Calculated properties

According to r²SCAN, C: diamond with 1 C and 3 H added, in charge state +1, structure d39f00 has an energy from the start of -1.33 eV.

At the r²SCAN level, the (112) surface of Ba2Pd2Cd [Immm] shows a surface energy of 0.50 J/m².

At the HSE06 level, In(OH)3 [R3c] shows a calculated band gap of 4.65 eV. Measurements on In(OH)3 (Im-3) find a band gap of 5.17 eV.

At the PBEsol barriers and modes in the five-frequency model level, Cd in the Cu matrix at −0.8 GPa and a temperature of 490 °C (remark: positive pressure is hydrostatic tension) shows a log10 of the solute's D in cm²/s of -15.03.

According to PBE, the (11$\bar{2}$0) facet of BaPt$_{2}$ [P6/mmm, No. 191] has a surface energy of 1.07 J/m².

According to G0W0@r2SCAN, F$_{5}$SrTl [C2/c, No. 15] has a calculated band gap by G0W0 of 6.17 eV.

According to r2SCAN+rVV10, ZnInAlSe4 [I-4] has a density of 4.92 g/cm³, an energy above competing phases of 1 meV/atom and a cohesive energy of 3.55 eV/atom.

At the r²SCAN level, BiClS [P$\bar{3}$m1, No. 164] shows an electronic permittivity by r2SCAN of 6.49.

According to PBEsol, WS2: monolayer WS2 with 1 S and 3 H added, structure e335e4 has an energy from the start of -1.77 eV.

According to r2SCAN+rVV10, SnCl2F2 [I4/mmm] has a density-of-states mass of the electrons of 0.67 mₑ, an electron mass in the lightest direction of 0.69 mₑ, an electron mass in the heaviest direction of 0.71 mₑ, an electrons' distance to the next band at their edge of 5.00 eV, a density-of-states mass of the holes of 18.90 mₑ and a hole mass in the lightest direction of 5.61 mₑ.

According to r²SCAN, Ba2Sr2Pd11Cd2 [R-3m] has a net magnetic moment of 0.00 μB per atom.

At the r2SCAN+rVV10 level, La2NiSb [Pnma] shows a largest atomic moment of 0.06 μB, a magnetisation of 0.00 T, a size of the spin polarisation at Fermi level of 0.0 % and a lead of parallel spins over the best other order of -22 meV per magnetic atom.

According to r²SCAN, SiO2: α-quartz with 1 F, 1 N and 3 H added, in charge state −1, structure 873466 has an energy from the start of -1.35 eV.

According to r2SCAN, SnSe doped with silver (10^18.52 cm⁻³) and lead (10^18.4 cm⁻³) at a growth temperature of 300 °C and an anion share of 1 has a log10 of the holes per cm³ of 19.38, an acceptor level of 0.000865 eV, a log10 of the solubility per cm³ of 19.04 and a supersaturation of -0.0660 eV.

According to r2SCAN+rVV10, KCuSc2Te4 [P2/m] has a volume of 28.4 Å³ per atom.

According to r2SCAN+rVV10, the (0001) facet of Cl$_{6}$Na$_{2}$Sn [P$\bar{3}$1m, No. 162] (another cut) (remark: may be polar) has a surface energy of 0.72 J/m².

According to r²SCAN, CoPW [Pnma, No. 62] has a density of 12.68 g/cm³, an energy above competing phases of 7 meV/atom, a cohesive energy of 5.73 eV/atom and a states at Fermi level of 0.37 per eV per atom.

At the r²SCAN level, the (100) surface of TiAs2 [Pnnm] shows a work function of 4.45 eV.

At the HSE06 with PBE spin-orbit shift and PBE potential alignment level, the anion-first AlIn$_{3}$As$_{4}$/AlGa$_{3}$Sb$_{4}$ interface with AlGa$_{3}$Sb$_{4}$ under +0% strain (remark: positive if it keeps its carrier in the second material) shows a valence band offset of 0.493 eV and a conduction band offset of -0.684 eV.

According to r2SCAN+rVV10, AsVZr [I4/mmm, No. 139] has a density of 7.28 g/cm³, an energy above competing phases of -69 meV/atom, a cohesive energy of 5.65 eV/atom and a states at Fermi level of 0.57 per eV per atom.

At the r²SCAN level, the (10$\bar{1}$1) facet of hR24-B$_{3}$W shows a work function of 6.00 eV.

At the LDA against the same mixture level, MgO$_{9}$Sr$_{3}$V$_{2}$ [P$\bar{3}$m1, No. 164] (compare: mixture) shows an energy in LDA above the mixture of its competing phases of 43 meV per atom.

At the r²SCAN level, O$_{2}$SY$_{2}$ [Immm, No. 71] shows a formation energy of -3.44 eV per atom.

According to r2SCAN+rVV10, the (0001) facet of Hf$_{2}$Mg [P$\bar{3}$m1, No. 164] has a work function of 4.32 eV.